Computed values

Cd knocked out of InP at +1.5% strain by PBEsol => energy of the Frenkel pair 3.52 eV, pair's relaxation volume -4.41 Å³